Calculated properties

Au2ThCs2Te4 in C2/m by PBEsol (remark: doubtful) -> volume 37 Å³/atom
ZnSnS2 in P-3m1 by r²SCAN -> lowest optical phonon at the zone centre (negative if imaginary) -102.5 cm⁻¹
NaCaAt3 in P63/mmc, at 1 GPa by r²SCAN -> volume 45 Å³/atom
AlGaScN3 in I4mm by PBEsol -> hole mass (harmonic mean over directions) 0.319 m_e, shear modulus (Hill average) 156.8 GPa, Young's modulus (Hill average) 381.3 GPa, elastic constant C11 447.5 GPa, elastic constant C12 51.70 GPa
BiSnCu in F-43m, under 3 GPa pressure by WC -> calculated band gap 0.0 eV
ZnCu2Br4 in P-42m, under 3 GPa pressure by AM05 -> lowest optical phonon at the zone centre (negative if imaginary) 43.26 cm⁻¹
IrGe2 in Pnnm by r²SCAN+rVV10 -> density of states within about 0.2 eV of the Fermi level 0.388 states/eV per atom
Sn6PtPdSr2 in Amm2 by optB86b-vdW (remark: doubtful: it includes the strain energy of another functional's geometry) -> energy of formation -0.6 eV/atom
Sr6Te3S2Se in C2 by RS-DDH -> calculated band gap 3.0 eV
Bi2SnZn in I-42d by HISS -> shear modulus (Hill average) 22.96 GPa, Young's modulus (Hill average) 58.43 GPa, elastic constant C11 62.30 GPa, elastic constant C12 32.94 GPa, elastic constant C13 32.42 GPa, elastic constant C33 64.67 GPa
VZrHf2N4 in Pmmm by r²SCAN -> net moment 0.3 μB/atom
Co4AlIn2Ge in Pmmm, +3% biaxial strain in the (001) plane by CHGNet 0.3.0 (machine-learned potential) -> energy relative to the unstrained cell 14.11 meV/atom, mean in-plane stress, positive in tension 5.163 GPa
AuCs2Cl in Cmcm, (001) in-plane biaxial strain of -1.2% by r²SCAN -> volume 42 Å³/atom
Hf3Se4Te2 in C2/m, (100) in-plane biaxial strain of -4.5% by rVV10 -> density of states within about 0.2 eV of the Fermi level 0.195 states/eV per atom, energy relative to the unstrained cell 23.13 meV/atom, mean in-plane stress, positive in tension -2.395 GPa
Zn4CdMg3Se8 in P3m1 by PBEsol -> elastic constant C13 36.46 GPa, elastic constant C33 97.94 GPa, elastic constant C44 16.06 GPa, Poisson's ratio (Hill average) 0.340, longitudinal speed of sound in a polycrystal 4.223 km/s, transverse speed of sound in a polycrystal 2.080 km/s
Zn4CuLiLa2 in Amm2 by PBEsol -> energy of formation -0.2 eV/atom
AsP5 in Cm by PET-MAD-S 1.6+D3(BJ) (machine-learned potential) -> lowest optical phonon at the zone centre (negative if imaginary) 79.83 cm⁻¹, mean lattice thermal conductivity at 300 K 19.16 W/(m K), mean lattice thermal conductivity at 300 K with a single isotope of each element 19.16 W/(m K)
AlIn2BAs4 in Amm2 by r²SCAN -> lowest optical phonon at the zone centre (negative if imaginary) 48.21 cm⁻¹
GaIn3Sb4 in P-4m2 by PBEsol -> shear modulus (Hill average) 22.15 GPa, Young's modulus (Hill average) 57.01 GPa, elastic constant C11 77.45 GPa, elastic constant C12 21.24 GPa, elastic constant C13 34.57 GPa, elastic constant C33 65.24 GPa
SnSiO4 in Cmmm, uniaxially strained by +1% along [001] by PBEsol -> lowest optical phonon at the zone centre (negative if imaginary) 139.1 cm⁻¹, mean lattice thermal conductivity at 300 K 25.73 W/(m K), mean lattice thermal conductivity at 300 K with a single isotope of each element 26.72 W/(m K)
TaWMo4 in Cmmm, -3% biaxial strain in the (010) plane by HSE06 -> density of states within about 0.2 eV of the Fermi level 0.377 states/eV per atom, energy relative to the unstrained cell 55.94 meV/atom, mean in-plane stress, positive in tension -18.56 GPa
AlTe in Fm-3m by HSE06 -> volume 25 Å³/atom
MnTa2 in I4/mcm by r²SCAN+rVV10 -> net moment 0.5 μB/atom
Ba3OSe2 in P-3m1 by SevenNet-0 (machine-learned potential) (remark: without LO-TO splitting) -> top optical phonon 239 cm-1